{"formula": "tetragonal Ni4ErP2", "sg": "P42/mnm, tetragonal", "xc": "r2SCAN", "minimum nickel–phosphorus bond distance d_min [Å]": 2.28, "minimum erbium–phosphorus bond distance d_min [Å]": 2.78}